First-principles data

Task: estimate the TPSS result for tetragonal rutile tin(IV) oxide (remark: doubtful: it includes the strain energy of another functional's geometry).
Answer: heat of formation -1.71 eV atom⁻¹
Experiment gives it a formation enthalpy of -577.6 kJ/mol (298 K).

Q: What does SevenNet-l3i5 (machine-learned potential) give for Sr2Ti2Bi2OF2 (I4/mmm)?
A: The heat of formation is -2.15 eV atom⁻¹.

Task: estimate the OFR2 result for ZnCu4Hf (F-43m).
Answer: heat of formation -0.17 eV atom⁻¹

Q: What does DFT (PBEsol) give for Sn2InPd9 (P4/mmm)?
A: The heat of formation is -0.51 eV atom⁻¹.

Task: estimate the HSE06 hybrid DFT result for TeOBr4 (I4/m) (remark: doubtful: it includes the strain energy of another functional's geometry).
Answer: heat of formation -0.25 eV atom⁻¹

Q: What does r2SCAN meta-GGA give for Pd6CoSi7 (P4/mmm) (remark: doubtful: it includes the strain energy of another functional's geometry)?
A: The heat of formation is -0.18 eV atom⁻¹.

Q: What does DFT (PBEsol) give for ScCa2O3F (P4/nmm)?
A: The heat of formation is -3.35 eV atom⁻¹.

Task: estimate the PET-OMat-S (machine-learned potential) result for In3Pt2 (P-3m1).
Answer: heat of formation -0.47 eV atom⁻¹

Q: What does SCAN+rVV10 give for Sc4SrBaO8 (P-31m)?
A: The heat of formation is -3.54 eV atom⁻¹.

Task: estimate the revTPSS result for CuNi (Pm-3m) (remark: doubtful: it includes the strain energy of another functional's geometry).
Answer: heat of formation 0.10 eV atom⁻¹

Q: What does TM give for SnHgAg2S2Se2 (Amm2) (remark: doubtful: the cells may differ in a second way, such as a distortion that only some of them made, so their differences needn't come from the stated change)?
A: The heat of formation is -0.17 eV atom⁻¹.

Q: What does r2SCAN meta-GGA give for AlZn3Pd4 (I4/mmm)?
A: The heat of formation is -0.67 eV atom⁻¹.

Q: What does r2SCAN meta-GGA give for Ga4PdCo2Ir (C2)?
A: The heat of formation is -0.33 eV atom⁻¹.

Q: What does DFT-LDA give for Mg2SnCdTe4 (I-4)?
A: The heat of formation is -0.45 eV atom⁻¹.

Task: estimate the r2SCAN meta-GGA result for FeTi2 (Fd-3m) (remark: doubtful: it includes the strain energy of another functional's geometry).
Answer: heat of formation -0.05 eV atom⁻¹

Task: estimate the SCAN+rVV10 result for niobium oxydiiodide (NbOI2) (C2/m).
Answer: heat of formation -1.64 eV atom⁻¹